According to HSE, Pd8Au7In3 in Amm2 has a calculated band gap of 0.00 eV. At the r²SCAN level, W$_{2}$OsN in #194 shows a volume of 12.5 Å3/atom.